Calculated properties

- vanadium(V) oxide (V2O5) (#63): r2SCAN+rVV10 density 3.15 g/cm³, energy above competing phases 75 meV/atom, cohesive energy 5.87 eV/atom [observed: V2O5 (Pmmn): cohesive energy = 5.68 eV per atom (atomization enthalpy at 298 K, from measured heats, thermochemical cycle); V2O5 (orthorhombic, Pmmn): density = 3.35 g/cm³]
- SiB2O5 (#9): r2SCAN volume 21.4 Å³ per atom
- SrSb (R-3m): r2SCAN formation energy -1.09 eV per atom
- double perovskite Cs2LiLuCl6: r2SCAN0 calculated least direct gap 7.83 eV, density 3.90 g/cm³, energy above competing phases -18 meV/atom